[r2SCAN meta-GGA] In-Ga-Zn oxide (amorphous, 1:4:1 metal atomic ratio), H atom (of a hydroxyl; nearest O at 0.974 and 2.26 Å; its O has Ga at 1.93 Å (which has 4 O), In at 2.21 Å (5 O)) at interstitial H (charge +1; as a hydroxyl; nearest metals Ga at 2.4 Å, Ga at 2.6 Å, In at 2.6 Å, Zn at 2.8 Å and In at 3.3 Å) (remark: such values missed their lab check, which had only other elements; a learned potential made the glass; includes a lasting rearrangement of the glass): ²H quadrupolar coupling constant (C_Q) = 0.273 MHz, EFG asymmetry parameter η = 0.07
[LAK on r2SCAN geometries] amorphous gallium zinc oxide with an atomic Ga:Zn ratio of 1:1, H atom (neighbours Ga at 1.55 Å (which has 4 O), Zn at 2.11 Å (4 O); nearest O at 2.28 and 2.48 Å) at interstitial H (charge -1; as H on metal; nearest metals Ga at 1.5 Å, Zn at 2.1 Å, Ga at 2.7 Å, Zn at 2.9 Å and Ga at 3.1 Å) (remark: such values missed their lab check, which had only other elements; a learned potential made the glass; usually not the lowest form at this charge; includes a lasting rearrangement of the glass): ²H quadrupolar coupling constant (C_Q) = 0.091 MHz, EFG asymmetry parameter η = 0.05
[r2SCAN meta-GGA] amorphous In-Ga oxide (In:Ga = 1:2), H atom (of a hydroxyl; nearest O at 0.973 and 1.99 Å; its O has Ga at 1.85 Å (which has 4 O), In at 2.25 Å (4 O)) at interstitial H (charge -1; as a hydroxyl; nearest metals Ga at 2.5 Å, Ga at 2.6 Å, In at 2.7 Å, In at 3.2 Å and Ga at 3.2 Å) (remark: such values missed their lab check, which had only other elements; a learned potential made the glass; metals trap two of the electrons, and in HSE06 such forms are almost never as stable as charge +1): ²H quadrupolar coupling constant (C_Q) = 0.272 MHz, EFG asymmetry parameter η = 0.05